| crystal | symmetry | functional | bulk modulus B$_{0}$ [GPa] |
|---|---|---|---|
| RbCaAs | P4/nmm, tetragonal | r2SCAN+rVV10 | 24 |
| Ta$_{3}$Si$_{2}$ | P4/mbm, tetragonal | r2SCAN meta-GGA | 225 |
| Sr3Cr2O7 | I4/mmm | r2SCAN+U | 150 |
| LuBi$_{3}$O$_{6}$ | R-3, rhombohedral | r2SCAN meta-GGA | 58 |